{"compound": "dimer-reconstructed Si(100)-(2×1) surface with each dimer atom capped by one F", "system": "etch step (*Si)2GeF2 + HF(g) → (*Si)GeF3 + *SiH (HF breaking the Ge-Si back bond; once the site has reacted with 1 F2; Ge in place of the reacting Si atom), 1.18 nm² supercell", "method": "RPBE//r²SCAN+rVV10", "remark": "r2SCAN+rVV10 missed its lab check on barriers", "activation energy from the adsorbed state [eV]": 1.67, "E_TS relative to the separated reactants [eV]": 1.75, "E_b,rev [eV]": 1.57, "E_a,overall (largest rise from any state to a later one) [eV]": 1.75}
{"compound": "methylated a-SiO2 representing SiOCH, with surface densities of 2.8 nm⁻² for Si-CH3 and 1.4 nm⁻² for OH", "system": "reaction hexyne → C6H10(CH3)* (in which the surface's Si-C bond parts, with what it took from the surface in brackets; hexyne = 3-hexyne), surface cell area 1.45 nm²", "method": "r²SCAN+rVV10", "remark": "this method missed its lab check on barriers; one patch of a glass that a learned potential made; the slab may have a lower form", "activation barrier from the adsorbed state [eV]": 3.61, "apparent activation energy relative to the separated reactants [eV]": 2.85}